Computed values

## NbWSi<sub>4</sub> [No. 22]
PBE results
D(E) averaged from about 0.2 eV below to about 0.2 eV above E<sub>F</sub>: 0.437 states/eV per atom

## CdI2-type FeBr<sub>2</sub>, -1% uniaxial deformation along [11-20]
LDA results
D(E) averaged from about 0.2 eV below to about 0.2 eV above E<sub>F</sub>: 1.001 states/eV per atom
average Fermi velocity: 1.106 10⁵ m/s
spin polarization P close to the Fermi level: -100 %
maximum spin magnetic moment on a single atom: 3.433 μB
energy difference ΔE with respect to the unstrained lattice: 0.468 meV atom⁻¹
uniaxial tensile stress (negative in compression): -0.718 GPa
experiment: unstrained FeBr2 (hexagonal, P-3m1): ordered moment 4.4 μB (for Fe, neutron diffraction)

## 1T-TiSe<sub>2</sub>, -3.6% (0001) biaxial strain
PBE+D3(BJ) results
D(E) averaged from about 0.2 eV below to about 0.2 eV above E<sub>F</sub>: 0.344 states/eV per atom
average Fermi velocity: 4.892 10⁵ m/s
energy difference ΔE with respect to the unstrained lattice: 23.85 meV atom⁻¹
average in-plane stress (tensile positive): -5.249 GPa

## ZnGeN2 [P-6m2], at 12 GPa
LDA results
D(E) averaged from about 0.2 eV below to about 0.2 eV above E<sub>F</sub>: 0.274 states/eV per atom
average Fermi velocity: 4.294 10⁵ m/s

## CuSnO<sub>2</sub> [No. 107]
LDA results
D(E) averaged from about 0.2 eV below to about 0.2 eV above E<sub>F</sub>: 0.532 states/eV per atom
average Fermi velocity: 3.195 10⁵ m/s

## MoTaS<sub>2</sub>Se<sub>2</sub> [No. 187]
PBE results
D(E) averaged from about 0.2 eV below to about 0.2 eV above E<sub>F</sub>: 0.442 states/eV per atom

## Au<sub>4</sub>SrP<sub>2</sub> [No. 166]
LAK results
D(E) averaged from about 0.2 eV below to about 0.2 eV above E<sub>F</sub>: 0.115 states/eV per atom

## BaZnGeSb<sub>2</sub> [No. 187]
r2SCAN results
D(E) averaged from about 0.2 eV below to about 0.2 eV above E<sub>F</sub>: 0.145 states/eV per atom

## Heusler Ni2MnSn [Fm-3m]
PBE results
D(E) averaged from about 0.2 eV below to about 0.2 eV above E<sub>F</sub>: 0.658 states/eV per atom
average Fermi velocity: 4.419 10⁵ m/s
spin polarization P close to the Fermi level: -27.88 %
maximum spin magnetic moment on a single atom: 3.469 μB

## Ba<sub>2</sub>Zr<sub>2</sub>N<sub>3</sub>F<sub>3</sub> [No. 99]
PBE results
remark: doubtful: the k-mesh, or the interpolation on it, may be too coarse
D(E) averaged from about 0.2 eV below to about 0.2 eV above E<sub>F</sub>: 0.138 states/eV per atom

## Y [No. 225], 6 GPa
PBEsol results
D(E) averaged from about 0.2 eV below to about 0.2 eV above E<sub>F</sub>: 1.255 states/eV per atom
enthalpy relative to hcp: -0.460 meV atom⁻¹

## Cr<sub>4</sub>ZnSiC<sub>2</sub> [No. 187], -1.6% (0001) biaxial strain
r2SCAN results
D(E) averaged from about 0.2 eV below to about 0.2 eV above E<sub>F</sub>: 0.597 states/eV per atom

## AuSn<sub>2</sub> [No. 139], -3.6% (001) biaxial strain
PBE results
remark: doubtful: the k-mesh, or the interpolation on it, may be too coarse
D(E) averaged from about 0.2 eV below to about 0.2 eV above E<sub>F</sub>: 0.359 states/eV per atom
average Fermi velocity: 9.407 10⁵ m/s

## body-centered cubic W
revPBE results
D(E) averaged from about 0.2 eV below to about 0.2 eV above E<sub>F</sub>: 0.443 states/eV per atom
average Fermi velocity: 7.919 10⁵ m/s
polycrystalline shear modulus in the Voigt-Reuss-Hill approximation: 145.9 GPa
Young's modulus E in the Hill approximation: 377.6 GPa
elastic constant C<sub>11</sub>: 514.0 GPa
elastic constant C<sub>12</sub>: 201.1 GPa
experiment: shear modulus 150 GPa, Young's modulus 411 GPa (bcc), C11 517 GPa (bcc, single crystal), C12 206 GPa (single crystal)

## dhcp Pd
rev-vdW-DF2 results
D(E) averaged from about 0.2 eV below to about 0.2 eV above E<sub>F</sub>: 2.148 states/eV per atom

## LiSc<sub>2</sub>Ga<sub>2</sub> [No. 127], -1.2% (100) biaxial strain
r²SCAN+rVV10 results
D(E) averaged from about 0.2 eV below to about 0.2 eV above E<sub>F</sub>: 0.695 states/eV per atom

## MnCo<sub>3</sub> [No. 221]
PBE results
remark: doubtful
D(E) averaged from about 0.2 eV below to about 0.2 eV above E<sub>F</sub>: 2.047 states/eV per atom
average Fermi velocity: 2.070 10⁵ m/s

## Ge<sub>2</sub>SbGaTe<sub>5</sub> [No. 156], -0.8% (0001) biaxial strain
LDA results
D(E) averaged from about 0.2 eV below to about 0.2 eV above E<sub>F</sub>: 0.316 states/eV per atom

## C15 HfNi2 [Fd-3m]
PBE results
D(E) averaged from about 0.2 eV below to about 0.2 eV above E<sub>F</sub>: 0.613 states/eV per atom

## HfZrNO [R3m]
PBE results
D(E) averaged from about 0.2 eV below to about 0.2 eV above E<sub>F</sub>: 0.352 states/eV per atom
average Fermi velocity: 6.593 10⁵ m/s

## FePtAuNi [No. 47], constrained to the FePtPdNi lattice
r2SCAN results
D(E) averaged from about 0.2 eV below to about 0.2 eV above E<sub>F</sub>: 0.675 states/eV per atom
average Fermi velocity: 3.177 10⁵ m/s
spin polarization P close to the Fermi level: -67.40 %
maximum spin magnetic moment on a single atom: 3.392 μB

## AgRu<sub>3</sub>Si<sub>2</sub> [No. 191]
PBE results
remark: doubtful
D(E) averaged from about 0.2 eV below to about 0.2 eV above E<sub>F</sub>: 0.951 states/eV per atom

## TiSi2 [I4/mmm], on the lattice of TiAl2
LDA results
D(E) averaged from about 0.2 eV below to about 0.2 eV above E<sub>F</sub>: 1.053 states/eV per atom
average Fermi velocity: 3.396 10⁵ m/s

## HfZr2WC4 [Cm], +1% uniaxial strain along [001]
TPSS results
D(E) averaged from about 0.2 eV below to about 0.2 eV above E<sub>F</sub>: 0.292 states/eV per atom

## VWN<sub>2</sub> [No. 44], +2.4% uniaxial deformation along [001]
PBEsol results
D(E) averaged from about 0.2 eV below to about 0.2 eV above E<sub>F</sub>: 0.535 states/eV per atom
average Fermi velocity: 3.743 10⁵ m/s

## LuHf2Zr [Pmm2]
PBEsol results
D(E) averaged from about 0.2 eV below to about 0.2 eV above E<sub>F</sub>: 0.781 states/eV per atom
average Fermi velocity: 2.859 10⁵ m/s
polycrystalline shear modulus in the Voigt-Reuss-Hill approximation: 55.34 GPa
Young's modulus E in the Hill approximation: 138.0 GPa
Poisson's ratio (Hill): 0.247
polycrystalline longitudinal sound velocity: 3.817 km s⁻¹

## Hg<sub>3</sub>AsBi [No. 67]
LAK results
D(E) averaged from about 0.2 eV below to about 0.2 eV above E<sub>F</sub>: 0.311 states/eV per atom

## Al2LuO6Ti [P4/mmm, tetragonal], on the lattice of LuYAl2O6
PBEsol results
D(E) averaged from about 0.2 eV below to about 0.2 eV above E<sub>F</sub>: 0.305 states/eV per atom
spin polarization P close to the Fermi level: 99.97 %
maximum spin magnetic moment on a single atom: 0.987 μB

## omega-phase Ti
PW91 results
D(E) averaged from about 0.2 eV below to about 0.2 eV above E<sub>F</sub>: 0.997 states/eV per atom

## PdPt<sub>3</sub>Ge<sub>4</sub> [No. 6]
LAK results
D(E) averaged from about 0.2 eV below to about 0.2 eV above E<sub>F</sub>: 0.244 states/eV per atom

## HfMoN<sub>2</sub> [No. 44]
PBE results
D(E) averaged from about 0.2 eV below to about 0.2 eV above E<sub>F</sub>: 0.369 states/eV per atom

## Ta2WPtSi4 [Pm], -0.75% uniaxial strain along [010]
PBE results
D(E) averaged from about 0.2 eV below to about 0.2 eV above E<sub>F</sub>: 0.580 states/eV per atom
energy difference ΔE with respect to the unstrained lattice: 0.114 meV atom⁻¹
uniaxial tensile stress (negative in compression): -0.502 GPa